We ran r²SCAN on C49 HfGe<sub>2</sub> and found that its K<sub>0</sub> is 121 GPa.
When Be2SnGeAs4 (space group I-4) is calculated with r²SCAN, the r2SCAN-BTE κ<sub>l</sub> ∥ a at 300 K is 31.96 W/m-K, the lattice contribution to the thermal conductivity along b at 300 K (Boltzmann transport, r2SCAN meta-GGA) is 31.96 W/m-K, the κ<sub>L</sub> along c at 300 K (r2SCAN-BTE) is 26.80 W/m-K, the phonon mean free path at 50% cumulative lattice thermal conductivity at 300 K (BTE, r2SCAN) is 292.9 nm, the mean κ<sub>lat</sub> at 300 K with no phonon–isotope scattering (r2SCAN phonon BTE) is 31.89 W/m-K and the 4ph scattering rate Γ<sub>4ph</sub> normalised by the total rate for heat-carrying modes at 300 K (BTE with r2SCAN force constants) is 5.7 %.